Simulation summary

hybrid DFT (HSE06) run on Cr₃Ni (Pm3̄n, cubic), Zn substitutional on Ni, 1 in 8 (remark: doubtful: the cells may differ in a second way, such as a distortion that only some of them made, so their differences needn't come from the stated change) finished: ΔE_sub = -0.2 eV
DFT (r2SCAN) run on chalcopyrite CdSnAs₂ (I4̄2d, tetragonal), Bi substitutional on Sn, 1 in 8 finished: ΔE_sub = 1.2 eV
hybrid DFT (HSE06) run on Cd₅ZnTe₆ (R3, rhombohedral), Se substitutional on Te (site 3 of 4), 1 in 12 (remark: doubtful: it includes the strain energy of another functional's geometry) finished: ΔE_sub = -0.3 eV
hybrid DFT (HSE06) run on V₁₂AuSi₃ (Pmmm, orthorhombic), Fe substitutional on vanadium (site 4 of 5), 1 in 24 (remark: doubtful: it includes the strain energy of another functional's geometry) finished: ΔE_sub = 1.6 eV
PET-OMat-S+D3(BJ) (machine-learned potential) run on Rb₂LiAsO₄ (P2₁, monoclinic), Cs substitutional on Rb (7-fold site), 1 in 8 finished: ΔE_sub = 0.1 eV
hybrid DFT (HSE06) run on Mo₂GaC MAX phase, S substitutional on C, 1 in 8 finished: ΔE_sub = 1.3 eV
PET-OMat-S+D3(BJ) (machine-learned potential) run on LiSrBi (Pnma, orthorhombic), Ba substitutional on Sr, 1 in 8 finished: ΔE_sub = 0.1 eV
vdW-DF2 run on SrMgAu₂Ge₂ (C2/m, monoclinic), In substitutional on Au, 1 in 8 (remark: doubtful: it includes the strain energy of another functional's geometry) finished: ΔE_sub = 0.7 eV
optB86b-vdW run on YSeO₃F (P2₁/c, monoclinic), S substitutional on Se, 1 in 4 (remark: doubtful: it includes the strain energy of another functional's geometry) finished: ΔE_sub = -1.2 eV
r²SCAN+rVV10 run on ordered CaSn₀.₅Ge₀.₅Te₂ (P2/m, monoclinic), Ga substitutional on Sn, 1 in 4 finished: ΔE_sub = 0.6 eV
BEEF-vdW run on RuPtNi₂Si₈ (P1̄, triclinic), Co substitutional on Ni, 1 in 6 (remark: doubtful: it includes the strain energy of another functional's geometry) finished: ΔE_sub = -0.5 eV
PET-OMat-S (machine-learned potential) run on Ti8Co3Ag (P4/mmm), Cu substituting for Ag, 1 in 4 finished: ΔE_sub = 0.0 eV